First-principles data

Formula; Space group; Case; Theory; Remark; Result
orthorhombic Sr2Ag5Al3; C222; Li on the Ag site (site 4 of 4), 1-in-15 replacement; GGA-PBEsol; -; average DOS within approximately ±0.4 eV of the Fermi level 0.362 states/eV per atom
monoclinic W5S7Se3; Cm; two-dimensional structure, 1-layer slab; rVV10; doubtful; E_vac − E_VBM 5.54 eV
orthorhombic Ba2Au4ZnGa3; C222; -; optPBE-vdW; -; average DOS within approximately ±0.4 eV of the Fermi level 0.533 states/eV per atom
Ba2Mg4InGa3; P-4m2; -; HSE12s; -; average DOS within approximately ±0.4 eV of the Fermi level 0.549 states/eV per atom
hexagonal Sr7H12Cl2; P-6; Na on the Sr site (3-fold site), 1-in-14 replacement; GGA-PBEsol; doubtful; "total spin moment ms of the cell 0.402 μ_B; largest atomic spin magnetic moment 0.006 μ_B"
hexagonal lithium niobite; P63/mmc; -; TASK; -; "calculated width of the largest electronic gap close to EF 1.960 eV; calculated electronic gap between occupied and empty levels 1.960 eV"
tetragonal SrMg2Y (110); P4/mmm; 13.9 Å thick layer; optB88-vdW; doubtful: it includes the strain energy of another functional's geometry; surface energy σ 0.89 J/m^2
Zr2AlC; R-3m; neutral Zr vacancy, 28-atom cell; GGA-PBEsol; -; average DOS within approximately ±0.4 eV of the Fermi level 0.517 states/eV per atom
monoclinic Sn4AsTe2S; P2/m; neutral S-on-Te antisite (site 1 of 2), 32-site supercell; HSE; -; average DOS within approximately ±0.4 eV of the Fermi level 0.324 states/eV per atom
TaNi3; R-3m; (0001) surface, 12.8 Å film; GGA-PBEsol; -; WF 5.07 eV
Co7Cu; Imm2; -; LDA; -; magnetization M 1.35 μB per atom
trigonal Mo2PtC; P-3m1; -; WC; -; average DOS within approximately ±0.4 eV of the Fermi level 0.717 states/eV per atom
Ta2Fe3Ga; P63/mmc; -; r2SCAN+rVV10; -; "average DOS within approximately ±0.4 eV of the Fermi level 0.668 states/eV per atom; spin polarization ratio near the Fermi energy 47.01 %; largest atomic spin magnetic moment 2.081 μ_B"
rhombohedral LiAuH2 (11-20); R-3m; 11.0 Å thick layer; rev-vdW-DF2; doubtful: the k-points may have missed a band edge, or a crossing of bands; EA 4.12 eV
monoclinic Ta2VO6; C2/m; -; HSE; -; largest atomic spin magnetic moment 2.682 μ_B
tetragonal Ti4Pt5Zn (101); P4/mmm; 11.1 Å thick layer; r2SCAN+SOC; -; WF 4.21 eV
ZnSn2; Fm-3m; Cu substituting for Zn, 1 in 8; r2SCAN+SOC; -; substitutional energy -0.15 eV
tetragonal Nb6WPt; I4/mmm; -; SOGGA; doubtful: it includes the strain energy of another functional's geometry; E_f -0.15 eV/atom
Nb5W4Mo; P4/mmm; (101) surface, 9.4 Å film; HISS; -; calculated band gap 0.00 eV
In4P3As; Pmm2; -; HSE; -; "calculated width of the largest electronic gap close to EF 1.072 eV; calculated electronic gap between occupied and empty levels 1.072 eV"
Zr7As4; P-1; neutral Zr vacancy (site 3 of 8), 44-atom cell, Zr-rich; GGA-PBEsol; -; formation enthalpy 2.69 eV
TiVC; I41md; (110) surface, 8.5 Å film; mBEEF; -; calculated band gap 0.00 eV
tetragonal CdZn2O3 (100); I-4m2; 6.6 Å thick layer; HSE; -; calculated band gap 2.16 eV
Pd6AuAg; P4/mmm; Cu substituting for Pd (next to 4 Ag and 8 Pd), 1 in 24; r²SCAN; -; substitutional energy -0.08 eV
monoclinic LiCu2TaSe3S; Cm; -; SevenNet-0 (machine-learned potential); -; atomic volume 25.1 Å³ per atom
orthorhombic SrCu2O3; Cmmm; Se on the O site (6-fold site), 1-in-18 replacement; r²SCAN; -; average DOS within approximately ±0.4 eV of the Fermi level 0.301 states/eV per atom
Ba2Ga3Ge; P6/mmm; -; r2SCAN+D3(BJ); -; average DOS within approximately ±0.4 eV of the Fermi level 0.419 states/eV per atom
hafnium lead carbide MAX phase; -; Si on the C site, 1-in-8 replacement; optB88-vdW; doubtful: it includes the strain energy of another functional's geometry; substitutional energy 2.51 eV
Cd4AsSe2I; I-42m; neutral I vacancy, 32-atom cell; LDA; -; calculated electronic gap between occupied and empty levels 0.000 eV
tetragonal Li2LaAlO4; I-42m; Zn on the Li site, 1-in-8 replacement; HSE; doubtful: it includes the strain energy of another functional's geometry; substitutional energy 4.51 eV
hexagonal Mg3NiIn3Ge2; P-62m; -; r²SCAN; -; E_f -0.13 eV/atom
CaInB2O6; R-3; Si substituting for B, 1 in 8; r2SCAN+SOC; -; substitutional energy -1.79 eV